Within DFT (LDA), W(In) in zinc blende indium nitride (1 out of 27) (remark: doubtful: it includes the strain energy of another functional's geometry) is found to have a substitutional energy of 0.34 eV.
tetragonal YbCuSb2(101) surface (P4/nmm) (11.7 Å thick film) was studied in DFT-PBEsol, where its density of electronic states g(E) within roughly 0.2 eV on either side of the Fermi level equals 1.367 states/eV per atom.
Ti(Cd) in rock salt cadmium sulphide (1 out of 27) was studied in SevenNet-l3i5 (machine-learned potential), where its substitutional energy equals -1.50 eV.
tetragonal ScHfRhZn(110) surface (P4mm) (9.1 Å thick film) was studied in DFT (LDA), where its density of electronic states g(E) within roughly 0.2 eV on either side of the Fermi level equals 0.650 states/eV per atom.
Within SevenNet-l3i5 (machine-learned potential), orthorhombic Mg2YNi (Cmcm) is found to have a bulk modulus of 64 GPa.
Nb(Ta) (next to 12 Co and 4 Ta) in tetragonal TiTa3Co8 (P-4m2) (1 out of 6) was studied in DFT-r2SCAN, where its density of electronic states g(E) within roughly 0.4 eV on either side of the Fermi level equals 1.066 states/eV per atom, its degree of spin polarisation around E_F equals -0.18 %, its total spin magnetic moment of the cell equals 22.77 μ_B and its largest on-site spin moment equals 1.522 μ_B.
tetragonal CoIn2(101) surface (I4/mcm) (8.4 Å thick film) was studied in DFT-HSE06, where its theoretical band gap equals 0.00 eV.
tetragonal Nb2Fe (I4/mcm) was studied in HISS, where its density of electronic states g(E) within roughly 0.4 eV on either side of the Fermi level equals 0.691 states/eV per atom.
Within HISS, a 2D sheet of orthorhombic silicon diarsenide (1L) is found to have a theoretical direct gap E_g,dir of 2.392 eV.
Within HSE06+D3(BJ), a 2D sheet of monoclinic Hf3PtS8 (P2/m) (1L) (remark: doubtful: it includes the strain energy of another functional's geometry) is found to have a formation enthalpy of -1.37 eV/atom.
Within DFT-r2SCAN, monoclinic Hf3C2O(100) surface (C2/m) (4.9 Å thick film) is found to have an avg. NN distance r_NN of 2.150 Å, a distance between the top and bottom atomic planes of the slab of 3.203 Å and a minimum interatomic distance of 2.073 Å.
Sr3As2 (P-3m1) was studied in DFT-r2SCAN (remark: doubtful: it relaxed to a cell whose proportions differ from the given one's by over 8%; without LO-TO splitting), where its highest optical phonon frequency at Γ equals 167 cm⁻¹.
Cl(O) in tetragonal La2BiO2 (I4/mmm) (1 out of 10) was studied in SevenNet-0 (machine-learned potential), where its substitutional energy equals 3.14 eV.
Au(Zn) in tetragonal Ba3Pd4Zn4 (I-42m) (1 out of 12) was studied in DFT-r2SCAN, where its unit-cell edge length a equals 8.035 Å, its c-axis length equals 8.021 Å, its mean distance between the dopant and its 4 nearest neighbours equals 2.854 Å and its ΔV/V (per-atom volumes) equals 0.688 %.
Within r²SCAN+SOC, neutral Mg(Cu) in tetragonal Mg4IrCu (P4/mmm) (24-atom supercell) is found to have a density of electronic states g(E) within roughly 0.4 eV on either side of the Fermi level of 0.272 states/eV per atom.
Within r²SCAN-L, neutral v(O) (next to 1 Ca and 5 Mg) in tetragonal CaMg6VO8 (P4/mmm) (32-atom supercell) is found to have a theoretical maximum gap around the Fermi energy of 1.800 eV and a theoretical energy separation between the highest filled and lowest empty states of 0.764 eV.
Within DFT-PBEsol, NbRu3 (I4/mmm) is found to have a density of electronic states g(E) within roughly 0.4 eV on either side of the Fermi level of 1.064 states/eV per atom.
Within HSE12s, monoclinic Pt5Cu(110) surface (C2/m) (10.7 Å thick film) (remark: doubtful: it includes the strain energy of another functional's geometry) is found to have a surface energy γ of 1.86 J m⁻².
Ta10Ge7 (P-31m) was studied in DFT-HSE06, where its theoretical band gap equals 0.00 eV.
Within DFT-r2SCAN, O substituting for N in Mo3Pd2N (P4132) (1 in 4) is found to have a unit-cell edge length a of 6.829 Å, a mean distance between the dopant and its 6 nearest neighbours of 2.185 Å and a ΔV/V (per-atom volumes) of 0.236 %.
Ca(Mg) (site 1 of 2) in orthorhombic Mg3VO4 (Cmmm) (1 out of 12) was studied in DFT (LDA), where its total spin magnetic moment of the cell equals 0.004 μ_B and its largest on-site spin moment equals 2.293 μ_B.
Within DFT-HSE06, monoclinic Ba2Cu2Cd2S5(100) surface (C2/m) (13.2 Å thick film) is found to have a surface energy γ of 0.44 J m⁻².
Neutral V(Ni) in orthorhombic La2FeNiGe4 (Amm2) (32-site supercell, all Δμ = 0 relative to the elemental phases) was studied in DFT-r2SCAN, where its defect formation enthalpy ΔH_f equals 1.03 eV.
F(O) (5-fold site) in hexagonal RbLiCrO4 (P63) (1 out of 24) was studied in DFT-r2SCAN, where its total spin magnetic moment of the cell equals 1 μ_B and its largest on-site spin moment equals 0.829 μ_B.